{"compound": "RbLiGaI3", "space_group": "#11", "method": "r²SCAN+rVV10", "number of electrons in occupied 4p states per Rb atom": 6.0, "Rb 4p-band center vs. VBM (occupied states) [eV]": -10.71, "number of electrons in occupied 4s states per Ga atom": 2.0, "Ga 4s-band center vs. VBM (occupied states) [eV]": -3.23, "number of electrons in occupied 4p states per Ga atom": 1.1, "number of electrons in occupied 5p states per I atom": 5.5}